Calculated properties

## RbMnBr3 (rubidium manganese bromide) [Pm-3m, cubic]
r²SCAN results
magnetic moment per atom: 0.00 μB per atom

## Tl2HgSnS4 [I-42m]
HSEsol results
magnetic moment per atom: 0.00 μB per atom